Simulation summary

compound  symmetry  case  theory  remark  result
AuCu7O4  P2/m  -  PBE  doubtful: the gap is so narrow that the bands may be inverted  directionally averaged hole effective mass (harmonic mean) 0.470 m_e
rock salt CaS  -  -1.5% equibiaxial strain in (001)  PBE  -  directionally averaged hole effective mass (harmonic mean) 0.494 m_e; strain energy per atom 4.999 meV atom⁻¹; average in-plane stress (σxx + σyy)/2 (tensile > 0) -2.296 GPa
Li2TaNbO6  R-3  uniaxially strained by -3.6% along [0001]  LDA  doubtful  directionally averaged hole effective mass (harmonic mean) 0.808 m_e
HfTi3O8  Immm  +2.25% biaxial strain in the (001) plane  AM05  -  directionally averaged hole effective mass (harmonic mean) 2.222 m_e; strain energy per atom 19.83 meV atom⁻¹; average in-plane stress (σxx + σyy)/2 (tensile > 0) 12.48 GPa
h-BN  -  -  rVV10  doubtful  directionally averaged hole effective mass (harmonic mean) 0.962 m_e
MgZnO2  P3m1  uniaxially strained by -0.8% along [0001]  PBE+D3  -  directionally averaged hole effective mass (harmonic mean) 1.007 m_e
Ga2AlAs3  P3m1  -  PBE  -  directionally averaged hole effective mass (harmonic mean) 0.108 m_e
B6O  R-3m  uniaxially strained by -4.5% along [0001]  r2SCAN  -  directionally averaged hole effective mass (harmonic mean) 0.470 m_e; strain energy per atom 23.68 meV atom⁻¹; σ (uniaxial, tension positive) -23.20 GPa
ScAlN2  C2/m  biaxially strained by +1.6% in the (010) plane, cell otherwise fixed  vdW-DF-cx  -  directionally averaged hole effective mass (harmonic mean) 0.419 m_e
MgCd2Se2Te  P3m1  -  LDA  -  directionally averaged hole effective mass (harmonic mean) 0.208 m_e
K3NaSe2O6  P-3  -  PBE  -  directionally averaged hole effective mass (harmonic mean) 2.237 m_e
HfWO5  Cm  -  PBE  doubtful  directionally averaged hole effective mass (harmonic mean) 3.220 m_e
CdI2-type VCl2  -  -  r2SCAN  not the ground state; doubtful  directionally averaged hole effective mass (harmonic mean) 6.441 m_e
YGa4N5  R-3m  -  r2SCAN  -  directionally averaged hole effective mass (harmonic mean) 0.922 m_e
CdHg5Te6  C2  -  PBEsol  -  directionally averaged hole effective mass (harmonic mean) 0.570 m_e
Cd3ZnS3Se  Pm  uniaxially strained by +0.75% along [010]  LDA  -  directionally averaged hole effective mass (harmonic mean) 0.313 m_e; strain energy per atom 0.205 meV atom⁻¹; σ (uniaxial, tension positive) 0.374 GPa
GaY2BN4  Pm  -  LDA  -  directionally averaged hole effective mass (harmonic mean) 0.660 m_e
PbSnO2  -  2D slab, biaxial in-plane strain ε = +0.8%  PBE  doubtful  directionally averaged hole effective mass (harmonic mean) 3.729 m_e
BaCaTi2O6  P4/mmm  ε = +1.6% along [110], all other strain components zero  r2SCAN  doubtful  directionally averaged hole effective mass (harmonic mean) 1.224 m_e
In3GaTe4  I422  +4.5% biaxial strain in the (001) plane  PBEsol  doubtful: the gap is so narrow that the bands may be inverted  directionally averaged hole effective mass (harmonic mean) 0.447 m_e
ZnSnO2  P4mm  at 2 GPa  r2SCAN+rVV10  -  directionally averaged hole effective mass (harmonic mean) 0.729 m_e
Mo4SeS7  Cm  -  vdW-DF-cx  -  directionally averaged hole effective mass (harmonic mean) 0.741 m_e
Cd2BiTaO6  R-3  -  LAK  doubtful  directionally averaged hole effective mass (harmonic mean) 0.745 m_e
Cs2AgBiIBr5  I4mm  -  PBE+D3(BJ)  -  directionally averaged hole effective mass (harmonic mean) 0.333 m_e
K3TaO8  I-42m  -0.8% biaxial strain in the (001) plane  PBEsol  doubtful  directionally averaged hole effective mass (harmonic mean) 3.569 m_e
M'-YTaO4  -  pressure: 2.5 GPa  BLYP  -  directionally averaged hole effective mass (harmonic mean) 1.971 m_e
Cd4BeZnSe2Te4  P3m1  -  GLLB-SC  -  directionally averaged hole effective mass (harmonic mean) 0.279 m_e
PbFCl-type ZrOS  -  uniaxially strained by +2% along [110]  PBEsol  -  directionally averaged hole effective mass (harmonic mean) 0.477 m_e; strain energy per atom 4.070 meV atom⁻¹; σ (uniaxial, tension positive) 4.915 GPa
SrPbZr2O6  P4/mmm  -  PBEsol  doubtful  directionally averaged hole effective mass (harmonic mean) 1.744 m_e
In2Ga4Se3S3  -  2D slab, εxx = +6%, other strain components zero, x ∥ shortest lattice vector  PBEsol  doubtful  directionally averaged hole effective mass (harmonic mean) 3.357 m_e
Mg4GeHfO8  P3m1  -  PBE  -  directionally averaged hole effective mass (harmonic mean) 3.106 m_e
Mg4Zr2SiGeN8  P1  -  PBEsol  doubtful  directionally averaged hole effective mass (harmonic mean) 2.485 m_e